Simulation summary

zirconium tantalum silicide ZrTaSi in No. 129 by optB86b-vdW (remark: doubtful) -> electronic DOS in a window of about ±0.2 eV centered on the Fermi energy 0.404 states/eV per atom